DFT results

compound; space group; theory; main component V_zz of the EFG tensor at Rb [×10²¹ V/m²]; (V_xx − V_yy)/V_zz at the Rb site; unsigned quadrupole coupling constant (QCC) of Rb [MHz]; highest Rb NQR frequency [MHz]; main component V_zz of the EFG tensor at Mg [×10²¹ V/m²]; (V_xx − V_yy)/V_zz at the Mg site
Br₅MgRbZn; C2/c; r2SCAN+rVV10; 3.73; 0.13; 12.0; 6.04; -1.47; 0.62